Calculated properties

- monoclinic zirconium oxide (space group P2_1/c), C_{i}, total magnetic moment 1 μB for q = +1 and 0 μB for q = 0: HSE06 (remark: one charge is never the lowest (negative U); the host also self-traps holes; such barriers missed their lab check, and real ones can be far lower) hole capture barrier from Marcus theory (initial charge state 0) 0.95 eV
- Ni3Si (space group Pm-3m), interstitial Au: PBEsol on r2SCAN geometries (remark: not checked against measurements; it pushes an atom of Ni off its site) solution energy of Au relative to bulk Au 4.67 eV
- polar orthorhombic (Pca21) Hf0.5Zr0.5O2 with Al on 3.12% of the cation sites and H on 1.56% of the anion sites, relaxed lattice parameters and positions (zero stress), one Zr16Hf15AlO63H SQS, no configurational averaging: HSE06 (remark: not checked against measurements) lattice parameter a 5.255 Å, unit-cell parameter b 5.032 Å, c-axis length 5.055 Å
- amorphous 4:1:1 indium-gallium-zinc oxide, O atom (bonded to 3 In and 1 Ga at 1.94 to 2.30 Å), undefected host, quenched structure no. 6: HSE06 on r2SCAN geometries (remark: such values missed their lab check; a learned potential made the glass) ¹⁷O quadrupole coupling constant (C_Q) -2.46 MHz
- wurtzite AlN (space group P63mc), Sc on Al's site next to Ti on Al's site, charge -1, spin 1, about Cs symmetry, nucleus: Al with 4 N at 1.86 to 1.90 Å, 2.92 Å from the atom with the most spin, mean of 2 alike: DD-PBE0 on HSE06 geometries e²qQ/h of ²⁷Al -2.38 MHz, integrated spin magnetization in the atom's Voronoi volume 0.023 electrons
- monoclinic hafnium dioxide (space group P2_1/c), (Nb_{Hf} + O_{i}) complex, charge -2, spin 1/2, about C1 symmetry, nucleus: Hf with 8 O at 2.07 to 2.53 Å, 3.37 Å from the atom with the most spin: PBEsol on HSE06 geometries integrated spin magnetization in the atom's Voronoi volume 0.007 electrons
- alpha-cristobalite SiO2 (101) surface carrying 4.9 × 10¹⁴ single silanols/cm², band of the O-H stretch of hydrogen-bonded OH bonded to Si (one mode per cell) at the reacting site before the step O-MoCl3(OH)* + H2O → O-MoCl2(OH)2* + HCl (earlier: MoCl5 binds at O-H and loses Cl as HCl, then H2O replaces the grafted group's Cl with OH, releasing HCl), simulation cell of 1.6 nm²: PBEsol (remark: such values missed their lab check in r2SCAN+rVV10) harm. freq. 3387 cm-1
- monoclinic P21/c HfO2 with 18.8% cation-site Eu doping and 4.69% of O sites vacant for charge compensation, relaxed lattice parameters and positions (zero stress), one Hf26Eu6O61 SQS, no configurational averaging: r2SCAN+rVV10 (remark: not checked against measurements) minimum pseudocubic lattice parameter 5.191 Å, intermediate-length cell edge in the pseudocubic setting 5.212 Å, length of the longest pseudocubic cell edge 5.328 Å
- reaction Ir(CH2CHCH2)(CO)3(g) + 3 (CH3)2NNH2(g) → Ir(s) + 3 CH3NCH2(g) + 3 HCN(g) + 3 CO(g) + 11/2 H2(g): rev-vdW-DF2 (remark: this method missed its lab check, putting depositions too far uphill) electronic energy change of the reaction, ΔE 7.33 eV, reaction free energy at 200 °C with each gas at 1 bar -1.45 eV, reaction free energy at 300 °C with each gas at 1 bar -2.92 eV, reaction free energy at 400 °C with each gas at 1 bar -4.41 eV
- 4H-SiC(000-1) with a full H monolayer on the surface C atoms, after 9.2 nm⁻² of the H have been replaced by F, cell area 0.98 nm²: RPBE//r2SCAN+rVV10 (remark: a rebuilt layer, which a real surface needn't reach; on the hexagonally stacked one of this polytype's two terraces; r2SCAN+rVV10 missed its lab check on level shifts; this coverage is unstable against its neighbours, or a lower structure was missed) vacuum level shift relative to the unmodified surface, referenced to the electrostatic potential deep in the slab 3.61 eV
- gas-phase TS connecting RuOF4 + CH3CH(CH3)OH with RuO(CH3CH(CH3)O)F3 + HF by protolysis, singlet reaction channel: ωB97X-D3(BJ) imaginary frequency magnitude 772 cm-1, Hirshfeld charge of the first reactant fragment -0.14 e
- silicon dangling bond backed by two Si and one Ge near the interface of SiO2 on Si0.5Ge0.5(001) biaxially strained to Si, 0.8 Å into the Si0.5Ge0.5 from interface 2, total charge 0, reaction: Si• + HF → Si-F + H: HISS (remark: one path at one site in one model; the bonds that change differ from those named; not checked against measurements) asymptotic reaction energy (separated reactants to separated products) 0.32 eV